formula & symmetry & case & functional & remark & result \\
\hline
InSn & P4/mmm & - & DFT-PBEsol & - & resistivity times mean free path, ρλ (along c) 8.226 10⁻¹⁶ Ω m² \\
ZnCuSn2P3Sb & P1 & - & DFT-PBEsol & - & density of states within about 0.2 eV of the Fermi level 0.359 states/eV per atom \\
AgSeO3 & P21/m & - & DFT-HSE06 & doubtful: it includes the strain energy of another functional's geometry & energy of formation -0.32 eV per atom \\
Li4Sr3SnPbN6 & Cm & cell parameters taken from Li4Sr3SnGeN6 & DFT-PBEsol & without LO-TO splitting & top optical phonon 772 cm⁻¹ \\